DFT results

Q: What does rev-vdW-DF2 give for tetragonal CuSn5O6 (P4mm, tetragonal)?
A: The density of states within about 0.4 eV of the Fermi level is 0.141 states/eV per atom.

Q: What does PET-OMat-S (machine-learned potential) give for orthorhombic SrMnCO2 (Pmmm, orthorhombic)?
A: The shear modulus (Hill average) is 55.17 GPa, the Young's modulus (Hill average) is 142.7 GPa, the Poisson's ratio (Hill average) is 0.293, the longitudinal speed of sound in a polycrystal is 6.189 km/s, the transverse speed of sound in a polycrystal is 3.346 km/s and the elastic Debye temperature is 478.1 K.

Task: estimate the PBEsol result for Cd3SSe2 (Cm).
Answer: mean electron effective mass 0.07 electron masses

Q: What does LDA give for hexagonal CdIn2SnO6 (P-6m2, hexagonal)?
A: The calculated band gap is 0.00 eV.

Experiment gives SiO2 (amorphous, fused silica) a Young's modulus of 72.4 GPa (298 K). Experiment gives SiO2 (amorphous, glass) a shear modulus of 31 GPa.
Task: estimate the PET-MAD-S 1.6 (machine-learned potential) result for SiO2 (I41/amd).
Answer: shear modulus (Hill average) 165.5 GPa, Young's modulus (Hill average) 403.5 GPa, elastic constant C11 496.9 GPa, elastic constant C12 107.0 GPa, elastic constant C13 144.2 GPa and elastic constant C33 375.9 GPa

Q: What does PBEsol give for hexagonal NbGa2 (P6/mmm, hexagonal)?
A: The resistivity times mean free path, ρλ (in the basal plane) is 14.72 10⁻¹⁶ Ω m² and the resistivity times mean free path, ρλ (along c) is 8.950 10⁻¹⁶ Ω m².

Q: What does PET-OMat-S (machine-learned potential) give for tetragonal Mg2FeRhNi4C2 (I4/mmm, tetragonal)?
A: The volume is 11.4 Å³ per atom.

Task: estimate the PET-OMat-S (machine-learned potential) result for Pb2Si4CGe5 (P3m1).
Answer: elastic constant C44 6.91 GPa

Task: estimate the MACE-MPA-0 (machine-learned potential) result for Ta2W2C3N (Fmm2) (remark: without LO-TO splitting).
Answer: highest zone-center phonon frequency 597 cm⁻¹

Task: estimate the BLYP result for orthorhombic YScGaN3 (Imm2, orthorhombic).
Answer: hole mass (harmonic mean over directions) 0.599 m_e

Task: estimate the PET-MAD-S 1.6 (machine-learned potential) result for trigonal Pb2HgSTe2 (P3m1, trigonal) (keeping the Cd2HgSTe2 lattice).
Answer: elastic constant C11 34.03 GPa, elastic constant C12 61.16 GPa, elastic constant C13 42.49 GPa, elastic constant C33 58.60 GPa and elastic constant C44 -85.25 GPa

Task: estimate the r2SCAN result for hcp silver (remark: without LO-TO splitting).
Answer: highest zone-center phonon frequency 167 cm⁻¹